We ran scalar-relativistic LDA on an isolated neutral Xe–Ta atom pair (lowest electronic state found, spin-unrestricted) (remark: unlike r2SCAN's) and found that its excess of α over β electrons at an interatomic distance of 0.5 Å is 3, its excess of α over β electrons at an interatomic distance of 1.8 Å is 3, its excess of α over β electrons at an interatomic distance of 2 Å is 3, its excess of α over β electrons at an interatomic distance of 2.2 Å is 3, its excess of α over β electrons at an interatomic distance of 2.4 Å is 3 and its excess of α over β electrons at an interatomic distance of 2.6 Å is 3.
When an isolated pair of neutral Al and Mo atoms (lowest electronic state found, spin-unrestricted) is calculated with scalar-relativistic CCSD(T) (remark: unlike r2SCAN's), the excess of α over β electrons at an interatomic distance of 1.2 Å is 1.
When an isolated neutral Ti–Bi atom pair (lowest electronic state found, spin-unrestricted) is calculated with scalar-relativistic r²SCAN, the excess of α over β electrons at an interatomic distance of 0.7 Å is 1, the excess of α over β electrons at an interatomic distance of 0.8 Å is 1, the excess of α over β electrons at an interatomic distance of 0.9 Å is 1, the excess of α over β electrons at an interatomic distance of 1 Å is 1, the excess of α over β electrons at an interatomic distance of 1.1 Å is 1 and the excess of α over β electrons at an interatomic distance of 1.2 Å is 3.
When an isolated neutral Tl–Pb atom pair (lowest electronic state found, spin-unrestricted) is calculated with scalar-relativistic MP2 (remark: unlike r2SCAN's), the excess of α over β electrons at an interatomic distance of 2.2 Å is 1.
We ran scalar-relativistic r²SCAN on an isolated neutral K–Ni atom pair (lowest electronic state found, spin-unrestricted) and found that its excess of α over β electrons at an interatomic distance of 0.5 Å is 1, its excess of α over β electrons at an interatomic distance of 0.6 Å is 1, its excess of α over β electrons at an interatomic distance of 0.7 Å is 1, its excess of α over β electrons at an interatomic distance of 0.8 Å is 1, its excess of α over β electrons at an interatomic distance of 0.9 Å is 1 and its excess of α over β electrons at an interatomic distance of 1 Å is 1.
When an isolated pair of neutral P and Sr atoms (lowest electronic state found, spin-unrestricted) is calculated with scalar-relativistic r²SCAN, the excess of α over β electrons at an interatomic distance of 1.8 Å is 1, the excess of α over β electrons at an interatomic distance of 2 Å is 1, the excess of α over β electrons at an interatomic distance of 2.2 Å is 1 and the excess of α over β electrons at an interatomic distance of 2.4 Å is 1.
We ran scalar-relativistic r²SCAN on an isolated neutral Mg–Si atom pair (lowest electronic state found, spin-unrestricted) and found that its excess of α over β electrons at an interatomic distance of 2 Å is 2.
We ran scalar-relativistic r²SCAN on an isolated neutral Mn–Lu atom pair (lowest electronic state found, spin-unrestricted) (remark: spin-contaminated, so the true ground state's may differ) and found that its excess of α over β electrons at an interatomic distance of 1.8 Å is 2, its excess of α over β electrons at an interatomic distance of 2 Å is 4 and its excess of α over β electrons at an interatomic distance of 2.2 Å is 4.
We ran scalar-relativistic LDA on an isolated neutral P–Lu atom pair (lowest electronic state found, spin-unrestricted) (remark: unlike r2SCAN's) and found that its excess of α over β electrons at an interatomic distance of 1.2 Å is 0.00.
We ran scalar-relativistic CCSD(T) on an isolated pair of neutral Cd and La atoms (lowest electronic state found, spin-unrestricted) (remark: unlike r2SCAN's) and found that its excess of α over β electrons at an interatomic distance of 0.6 Å is 3, its excess of α over β electrons at an interatomic distance of 1 Å is 3, its excess of α over β electrons at an interatomic distance of 1.5 Å is 1, its excess of α over β electrons at an interatomic distance of 1.6 Å is 1, its excess of α over β electrons at an interatomic distance of 1.8 Å is 1 and its excess of α over β electrons at an interatomic distance of 2 Å is 1.
We ran scalar-relativistic LDA on an isolated pair of neutral Cl and Ta atoms (lowest electronic state found, spin-unrestricted) (remark: unlike r2SCAN's) and found that its excess of α over β electrons at an interatomic distance of 1.8 Å is 2 and its excess of α over β electrons at an interatomic distance of 2 Å is 2.
We ran scalar-relativistic r²SCAN on an isolated neutral Ne–Cd atom pair (lowest electronic state found, spin-unrestricted) and found that its excess of α over β electrons at an interatomic distance of 0.2 Å is 2, its excess of α over β electrons at an interatomic distance of 0.25 Å is 2, its excess of α over β electrons at an interatomic distance of 0.3 Å is 2, its excess of α over β electrons at an interatomic distance of 0.35 Å is 2, its excess of α over β electrons at an interatomic distance of 0.4 Å is 2 and its excess of α over β electrons at an interatomic distance of 0.45 Å is 2.
We ran scalar-relativistic r²SCAN on an isolated neutral Ga–Sb atom pair (lowest electronic state found, spin-unrestricted) and found that its excess of α over β electrons at an interatomic distance of 2.4 Å is 2.
When an isolated neutral C–Nb atom pair (lowest electronic state found, spin-unrestricted) is calculated with scalar-relativistic ωB97M-V (remark: unlike r2SCAN's), the excess of α over β electrons at an interatomic distance of 0.3 Å is 1, the excess of α over β electrons at an interatomic distance of 0.35 Å is 1, the excess of α over β electrons at an interatomic distance of 0.4 Å is 1, the excess of α over β electrons at an interatomic distance of 0.45 Å is 1 and the excess of α over β electrons at an interatomic distance of 0.5 Å is 1.
When an isolated neutral H–Rb atom pair (lowest electronic state found, spin-unrestricted) is calculated with scalar-relativistic MP2 (remark: less sure, as one determinant describes the pair poorly; unlike r2SCAN's), the excess of α over β electrons at an interatomic distance of 0.7 Å is 0.00.
When an isolated pair of neutral Mg and Ni atoms (lowest electronic state found, spin-unrestricted) is calculated with scalar-relativistic MP2 (remark: less sure, as one determinant describes the pair poorly; unlike r2SCAN's), the excess of α over β electrons at an interatomic distance of 1.2 Å is 2.